DFT results

## NbRuSn in P6̄2m, #189
r2SCAN results
mean Bader basin volume (Nb): 14.8 Å³
mean Bader basin volume (Ru): 18.7 Å³
mean Bader basin volume (Sn): 18.2 Å³

## ordered Cs₀.₅K₀.₅C in Pnma, #62
r2SCAN results
mean Bader basin volume (Cs): 39.7 Å³
mean Bader basin volume (K): 21.8 Å³
mean Bader basin volume (C): 23.4 Å³

## PtCuGa₂ in P1̄, #2
r2SCAN results
mean Bader basin volume (Pt): 21.3 Å³
mean Bader basin volume (Cu): 13.0 Å³
mean Bader basin volume (Ga): 13.6 Å³

## Li₂CuFeO₄ in P2/m, #10
r²SCAN+U results
mean Bader basin volume (Li): 2.9 Å³
mean Bader basin volume (Cu): 7.7 Å³
mean Bader basin volume (Fe): 7.3 Å³
mean Bader basin volume (O): 12.5 Å³